Computed values

Sr2ThHfP4 (P2/m) / r2SCAN+rVV10 / mean Bader effective charge Q_B of Sr: 1.42 e / mean Bader effective charge Q_B of Th: 2.07 e / mean Bader effective charge Q_B of Hf: 1.99 e / mean Bader effective charge Q_B of P: -1.72 e